Calculated properties

| Formula | Space group | Theory | K0 [GPa] |
|---|---|---|---|
| Br4 Cl2 Cs1 Li1 Te1 | #5 | PBEsol | 12 |
| Eu1 In2 Ni2 | #12 | HSE06 | 62 |
| Co5 Mo1 Pt1 Ta1 | #123 | PBEsol | 280 |
| Ca1 Cd1 Sr4 | #123 | PET-OMAD-S (machine-learned potential) | 16 |